Simulation summary

1. Ti-Nb-Mo-Al compound TiNb2Mo4Al (space group R-3m, no. 166), molybdenum-site chromium (CrMo) (14-fold site), 1 out of 16: PBEsol unit cell dimension a 4.467 Å, unit-cell edge length c 21.71 Å, average nearest-neighbor distance at the 14-coordinate dopant site 2.891 Å, relative change in mean atomic volume -0.616 %
2. Cd5HgS4Se2 (space group P3m1, no. 156): r²SCAN unit cell dimension a 4.227 Å, unit-cell edge length c 20.65 Å
3. Pb3SnSe4 (lead tin selenide) (space group I4/mmm, no. 139): r²SCAN unit cell dimension a 6.140 Å, unit-cell edge length c 12.29 Å, density ρ 7.571 g/cm³, mean nearest-neighbour distance 3.054 Å, shortest nearest-neighbor distance 3.028 Å
4. La-Au-Ga compound La2AuGa7 (space group P-4m2, no. 115), gold-site silver (AgAu), 1 out of 4: r²SCAN unit cell dimension a 4.410 Å, unit-cell edge length c 10.47 Å, average nearest-neighbor distance at the 4-coordinate dopant site 2.616 Å, relative change in mean atomic volume 0.051 %
5. In2Al2P3As (space group Fmm2), Zn substituting for Al, 1 in 8: r²SCAN unit cell dimension a 8.057 Å, cell parameter along the b axis 8.105 Å, unit-cell edge length c 11.53 Å, average nearest-neighbor distance at the 4-coordinate dopant site 2.406 Å, relative change in mean atomic volume -0.104 %
6. Y3In3ZrTe8 (yttrium indium zirconium telluride) (space group R-3m, no. 166), yttrium-site hafnium (HfY), 1 out of 6: r²SCAN unit cell dimension a 8.559 Å, unit-cell edge length c 24.23 Å, average nearest-neighbor distance at the 6-coordinate dopant site 2.938 Å, relative change in mean atomic volume -1.957 %
7. Ir-Rh-Ga compound Ir2RhGa4 (space group I4/mmm, no. 139), rhodium-site silver (AgRh), 1 out of 4: r²SCAN unit cell dimension a 6.090 Å, unit-cell edge length c 5.824 Å, average nearest-neighbor distance at the 8-coordinate dopant site 2.731 Å, relative change in mean atomic volume 1.661 %
8. Al2BNP2 (space group Cm, no. 8): HSE06 unit cell dimension a 11.18 Å, cell parameter along the b axis 3.357 Å, unit-cell edge length c 4.860 Å, density ρ 2.819 g/cm³, mean nearest-neighbour distance 1.844 Å, mean nearest-neighbor distance dNN(P) 2.035 Å
9. Sc2I3 (scandium iodide) (space group C2/m, no. 12): r2SCAN+D3(BJ) unit cell dimension a 18.32 Å, cell parameter along the b axis 3.859 Å, unit-cell edge length c 10.42 Å
10. Ti5Co3 (space group P63/mcm): r²SCAN unit cell dimension a 7.221 Å, unit-cell edge length c 4.967 Å
11. MgHgS2 (magnesium mercury sulfide) (space group R-3m, no. 166), sulfur-site iodine (IS), 1 out of 14: r²SCAN unit cell dimension a 3.940 Å, unit-cell edge length c 22.05 Å, average nearest-neighbor distance at the 4-coordinate dopant site 2.879 Å, relative change in mean atomic volume 2.573 %
12. V3PtN (vanadium platinum nitride) (space group C2/m, no. 12): r²SCAN unit cell dimension a 10.16 Å, cell parameter along the b axis 2.780 Å, unit-cell edge length c 9.618 Å, density ρ 10.12 g/cm³, mean nearest-neighbour distance 2.106 Å, cell angle beta (conventional cell) 119.0 °
13. Cu-Zn-Bi compound CuZnBi (space group F-43m, no. 216), bismuth-site tellurium (TeBi), with 25% tellurium: r²SCAN unit cell dimension a 6.215 Å, average nearest-neighbor distance at the 4-coordinate dopant site 2.652 Å, relative change in mean atomic volume -0.497 %
14. Ni-Ag-Cu-Sn compound Ni3AgCu2Sn2 (space group P-4m2, no. 115): r²SCAN unit cell dimension a 3.913 Å, unit-cell edge length c 7.292 Å
15. Y6MnAs2 (yttrium manganese arsenide) (space group P31m, no. 157): PBEsol unit cell dimension a 7.793 Å, unit-cell edge length c 4.105 Å
16. Ag-Au-Sn compound AgAuSn (space group F-43m, no. 216): r²SCAN unit cell dimension a 6.448 Å, density ρ 10.49 g/cm³, mean nearest-neighbour distance 2.792 Å, shortest nearest-neighbor distance 2.792 Å
17. Ba2NiO4 (barium nickel oxide) (space group I4/mmm, no. 139): r²SCAN unit cell dimension a 3.945 Å, unit-cell edge length c 13.04 Å, density ρ 6.503 g/cm³, mean nearest-neighbour distance 2.144 Å, shortest nearest-neighbor distance 1.889 Å
18. GeSi12C (space group R3m, no. 160), germanium-site indium (InGe), 1 out of 4: r²SCAN unit cell dimension a 3.768 Å, unit-cell edge length c 65.25 Å, average nearest-neighbor distance at the 4-coordinate dopant site 2.503 Å, relative change in mean atomic volume 0.810 %
19. WIr8 (space group I4/mmm), Ag substituting for Ir (next to 11 Ir and 1 W), 1 in 24: r²SCAN unit cell dimension a 8.204 Å, unit-cell edge length c 3.861 Å, average nearest-neighbor distance at the 12-coordinate dopant site 2.781 Å, relative change in mean atomic volume 0.635 %
20. CuHg2BS4 (space group C2, no. 5): r²SCAN unit cell dimension a 7.777 Å, cell parameter along the b axis 10.19 Å, unit-cell edge length c 5.498 Å, density ρ 6.506 g/cm³, mean nearest-neighbour distance 2.146 Å, mean nearest-neighbor distance dNN(S) 1.942 Å
21. BaMgPt2In (space group I-4m2), Ge substituting for In, 1 in 5: r²SCAN unit cell dimension a 4.415 Å, unit-cell edge length c 11.83 Å, average nearest-neighbor distance at the 4-coordinate dopant site 2.549 Å, relative change in mean atomic volume -1.597 %
22. c-zirconium(IV) nitride, zirconium-site potassium (KZr), 1 out of 12: r²SCAN unit cell dimension a 6.854 Å, average nearest-neighbor distance at the 8-coordinate dopant site 2.709 Å, relative change in mean atomic volume 3.416 %
23. famatinite Cu3SbS4 (space group I-42m, no. 121), antimony-site chromium (CrSb), 1 out of 4: r²SCAN unit cell dimension a 5.322 Å, unit-cell edge length c 10.68 Å, average nearest-neighbor distance at the 4-coordinate dopant site 2.239 Å, relative change in mean atomic volume -2.427 %
24. InGaBAs3 (space group P1, no. 1): r²SCAN unit cell dimension a 3.869 Å, cell parameter along the b axis 6.855 Å, unit-cell edge length c 10.27 Å
25. α′-Ag3In (space group Pm-3m, no. 221), silver-site lithium (LiAg), 1 out of 24: r²SCAN unit cell dimension a 4.180 Å, average nearest-neighbor distance at the 12-coordinate dopant site 2.936 Å, relative change in mean atomic volume -0.346 %
26. As2Te5 (space group C2/m, no. 12): r2SCAN+D3(BJ) unit cell dimension a 14.01 Å, cell parameter along the b axis 4.005 Å, unit-cell edge length c 9.481 Å
27. H4MnO2Br2 (space group C2/m): r²SCAN (remark: not the ground state) unit cell dimension a 7.809 Å, cell parameter along the b axis 8.951 Å, unit-cell edge length c 3.887 Å
28. Ta-W-Ru compound Ta2W2Ru (space group I4/mmm, no. 139): r²SCAN unit cell dimension a 3.184 Å, unit-cell edge length c 16.00 Å
29. Sn2Ge2S3Se5, nanosheet: r²SCAN unit cell dimension a 6.340 Å, cell parameter along the b axis 7.326 Å, z_max − z_min of the atomic positions 3.089 Å
30. FeNi3P2 (iron nickel phosphide) (space group C2/c, no. 15): r²SCAN unit cell dimension a 6.945 Å, cell parameter along the b axis 11.08 Å, unit-cell edge length c 4.861 Å, density ρ 7.305 g/cm³, mean nearest-neighbour distance 2.161 Å, cell angle beta (conventional cell) 134.4 °
31. Al6P2AsSb3 (space group P3m1, no. 156): PBEsol unit cell dimension a 4.120 Å, unit-cell edge length c 20.41 Å
32. Co2ZrSi2 (cobalt zirconium silicide) (space group I4/mmm, no. 139), zirconium-site manganese (MnZr), 1 out of 5: r²SCAN unit cell dimension a 3.717 Å, unit-cell edge length c 9.574 Å, average nearest-neighbor distance at the 16-coordinate dopant site 2.950 Å, relative change in mean atomic volume -0.399 %